DFT results

crystal; symmetry; system; method; remark; result
monoclinic HfO2; -; iron-for-hafnium substitution, spin-polarized, total moment 5 μB at charge state -1 and 4 μB at charge state -2; HSE06; "the host also self-traps holes; such energies were too low in their lab check"; "vertical emission energy for radiative hole capture at charge state -2 2.62 eV; E_abs for hole photoemission to the valence band from q = -1 (vertical) 4.50 eV"
hexagonal GaN; -; potassium-for-gallium substitution, spin-polarized, total moment 0 μB at charge state +2 and 1 μB at charge state +1; r2SCAN; "the spin is unsure; may be a broken-symmetry spin state; one charge would lose its carrier to a band; such energies were too low in their lab check"; "vertical emission energy for radiative electron capture at charge state +2 2.21 eV; E_abs for hole photoemission to the valence band from q = +2 (vertical) 0.16 eV"
baddeleyite (ZrO2); -; osmium-for-zirconium substitution, spin-polarized, total moment 2 μB at charge state 0 and 1 μB at charge state -1; HSE06; such energies were too low in their lab check; "vertical emission energy for radiative electron capture at charge state 0 0.89 eV; Franck-Condon photoionization energy for electron release from charge -1 2.57 eV"
4H-SiC; -; carbon–silicon divacancy, at the hexagonal Si site and the quasi-cubic C site, total magnetic moment 2 μB (charge 0) and 1 μB (charge -1), metastable state of charge -1; DD-r2SCAN; "the spin is unsure; such values missed their lab check"; "vertical emission energy for radiative electron capture at charge state 0 0.97 eV; Franck-Condon photoionization energy for electron release from charge -1 1.68 eV; vertical emission energy for radiative hole capture at charge state -1 1.82 eV; E_abs for hole photoemission to the valence band from q = 0 (vertical) 2.54 eV"
wurtzite AlN; -; carbon in an interstitial position, spin magnetic moments of 0 and 1 μB in charge states +2 and +1, respectively, metastable in charge state +2; HISS; such values missed their lab check; "vertical emission energy for radiative electron capture at charge state +2 2.49 eV; Franck-Condon photoionization energy for electron release from charge +1 5.69 eV; vertical emission energy for radiative hole capture at charge state +1 0.93 eV; E_abs for hole photoemission to the valence band from q = +2 (vertical) 4.13 eV"
Si-I; -; defect pair of substitutional boron and substitutional indium, spin-polarized, total moment 1 μB at charge state -1 and 0 μB at charge state -2; DD-r2SCAN; "the pair isn't bound at some charges; such values missed their lab check"; "vertical emission energy for radiative electron capture at charge state -1 0.34 eV; Franck-Condon photoionization energy for electron release from charge -2 0.64 eV; vertical emission energy for radiative hole capture at charge state -2 0.51 eV; E_abs for hole photoemission to the valence band from q = -1 (vertical) 0.81 eV"
alpha-quartz SiO2; P3221; niobium-for-silicon substitution, spin-polarized, total moment 0 μB at charge state +1 and 1 μB at charge state 0; DD-r2SCAN; such values missed their lab check; "vertical emission energy for radiative electron capture at charge state +1 2.95 eV; Franck-Condon photoionization energy for electron release from charge 0 6.01 eV; vertical emission energy for radiative hole capture at charge state 0 4.57 eV; E_abs for hole photoemission to the valence band from q = +1 (vertical) 7.63 eV"
InGaZnO4; P2/m; gold-for-gallium substitution, cation-ordered cell, M = 1 μB at charge +1, M = 0 μB at charge 0; DD-r2SCAN; such values missed their lab check; "vertical emission energy for radiative electron capture at charge state +1 1.92 eV; Franck-Condon photoionization energy for electron release from charge 0 3.74 eV; vertical emission energy for radiative hole capture at charge state 0 0.34 eV; E_abs for hole photoemission to the valence band from q = +1 (vertical) 2.17 eV"
hexagonal La2O3; -; zinc-for-lanthanum substitution, spin-polarized, total moment 3 μB at charge state +2 and 2 μB at charge state +1; DD-r2SCAN; "the same atoms are lower as another defect; the spin is unsure; such values missed their lab check"; vertical emission energy for radiative electron capture at charge state +2 3.81 eV
zincblende SiGe; -; defect pair of a boron-for-germanium substitution and a silicon-site vacancy, ordered alloy, total magnetic moment 0 μB for q = +1 and 1 μB for q = 0; r2SCAN; "one charge would lose its carrier to a band; such energies were too low in their lab check"; vertical emission energy for radiative electron capture at charge state +1 0.73 eV
hafnon (HfSiO4); -; silicon-site vacancy, spin magnetic moments of 1 and 0 μB in charge states -3 and -4, respectively, metastable in charge state -3; HISS; "one charge is never the lowest (negative U); an unsure charge correction; such values missed their lab check"; "vertical emission energy for radiative electron capture at charge state -3 3.55 eV; Franck-Condon photoionization energy for electron release from charge -4 6.49 eV; vertical emission energy for radiative hole capture at charge state -4 1.72 eV; E_abs for hole photoemission to the valence band from q = -3 (vertical) 4.66 eV"
beta-Si3N4; P63/m; Si on N's site, on the N site with 3 Si neighbours at a mean 1.73 Å, net spin 1 μB at charge +2 and 0 μB at charge +1; HISS; such values missed their lab check; "vertical emission energy for radiative electron capture at charge state +2 5.02 eV; E_abs for hole photoemission to the valence band from q = +2 (vertical) 1.60 eV"
diamond (C); -; substitutional mercury, spin-polarized, total moment 3 μB at charge state +1 and 2 μB at charge state 0; HISS; "the spin is unsure; such values missed their lab check"; "vertical emission energy for radiative electron capture at charge state +1 3.82 eV; Franck-Condon photoionization energy for electron release from charge 0 4.14 eV; vertical emission energy for radiative hole capture at charge state 0 1.88 eV; E_abs for hole photoemission to the valence band from q = +1 (vertical) 2.19 eV"
HfZrO4; Pc; oxygen-site vacancy, O position, neighbour shell 2 Hf + 2 Zr averaging 2.19 Å, spin moment 0 μB at q = 0, 1 μB at q = -1, metastable at q = 0; r2SCAN; "the host also self-traps holes; such energies were too low in their lab check"; vertical emission energy for radiative hole capture at charge state -1 3.45 eV
monoclinic Ga2O3; -; nitrogen in an interstitial position, spin magnetic moments of 1 and 0 μB in charge states 0 and -1, respectively, metastable in charge state -1; HISS; "the host also self-traps holes; such values missed their lab check"; vertical emission energy for radiative hole capture at charge state -1 3.01 eV
bixbyite In2O3; -; chromium-for-indium substitution, In site with O coordination number 6 and average bond distance 2.18 Å, supercell moment 2 μB for charge +1, 3 μB for charge 0, metastable atomic arrangement for charge +1; r2SCAN; such energies were too low in their lab check; vertical emission energy for radiative electron capture at charge state +1 0.15 eV